Computed values

Calculations on a Zn atom (bonded to 4 O; 2.81 Å from the defect) at an O vacancy holding one H (charge +1; as H on metal; the missing O was bonded to 1 In, 1 Ga and 1 Zn; nearest metals Ga at 1.7 Å, Zn at 2.1 Å, In at 2.3 Å, Zn at 2.8 Å and Zn at 3.0 Å) in InGaZnO₄ with an amorphous structure with HSE06 on r²SCAN geometries (remark: such values missed their lab check; a learned potential made the glass) yield a ⁶⁷Zn C_Q of -17.9 MHz.